{"compound": "ZrNbCSi", "space_group": "P-3m1", "system": "on the lattice of ZrNbCGe", "method": "DFT (r2SCAN)", "mean distance to the closest neighbouring atom [angstrom]": 2.386, "mean bond length between the Si site and its 6 nearest neighbours [angstrom]": 2.787}